Computed values

amorphous MoO3 with an OH density of 4.1 nm⁻², as a model of native Mo oxide, H2 adsorbed on a full inhibitor layer of acetic acid (bound by AcOH + OH* → C2H3O2* + H2O; 4.1 per nm²), 1.46 nm² cell by ωB97M-V//r2SCAN+rVV10 (remark: r2SCAN+rVV10 missed its lab check on layers' densities and losses; one patch of a glass that a learned potential made; the reference surface relaxed to a lower form) → adsorption energy of the intact molecule, negative when bound -0.07 eV
clean TiN(100), H2 adsorbed on a full inhibitor layer of butanal (bound by butanal → C4H7O* + ½ H2; 5.6 per nm²), 1.78 nm² cell by rev-vdW-DF2//r2SCAN+rVV10 (remark: r2SCAN+rVV10 missed its lab check on layers' densities and losses) → adsorption energy of the intact molecule, negative when bound -0.05 eV
Ge(100)-(2×1), with one H on each dimer atom, MoOCl4 adsorbed, 1.28 nm² cell by r2SCAN+rVV10 (remark: not checked against measurements; an electron probably moves on adsorption) → adsorption energy of the intact molecule, negative when bound -0.98 eV
bare Cu(111) surface, tricarbonyl(trimethylenemethane)ruthenium adsorbed on a full inhibitor layer of 1-hexene (bound by BuCHCH2 → C6H11* + ½ H2; 2.7 per nm²), less one molecule per cell,, 1.48 nm² cell by optB88-vdW//r2SCAN+rVV10 (remark: not checked against measurements; the inhibitors move aside, over an unknown barrier) → adsorption energy of the intact molecule, negative when bound -0.54 eV